Computed values

- CuDy₂O₄ (I4/mmm): GGA-PBEsol net spin moment 1.5 μB per atom